Calculated properties

Tl2PbScIn3S8 [C2/m] was studied in r2SCAN meta-GGA, where its mean atomic volume equals 24.5 Å³/atom.

PbPt2S3 [P41212] was studied in r2SCAN meta-GGA, where its magnetization M equals 0.00 μ_B/atom.